HSE06 gives La-site Fe in hexagonal La₂O₃ (charge 0, spin 5/2, about C3v symmetry, nucleus: La with 7 O at 2.33 to 2.74 Å, 3.36 Å from the atom with the most spin, mean of 3 alike) (remark: hardly checked against measurements for such a metal; the isotropic part lacks core polarization) an isotropic ¹³⁹La hyperfine coupling a of 5.65 MHz and an axial ¹³⁹La hyperfine coupling b (A∥ = a + 2b) of 0.68 MHz.